compound & space group & case & theory & lowest zone-center optical phonon frequency (negative if imaginary) [cm⁻¹] \\
\hline
HgZnSeTe & Cc & - & GGA-PBEsol & 28.83 \\
ScRu2P2 & I4/mmm & - & optB88-vdW & 96.77 \\
SnGe3C2 & Cm & at a pressure of 2 GPa & r²SCAN & 73.96 \\
SnZr2Se3Te3 & Cm & - & rVV10 & 34.26 \\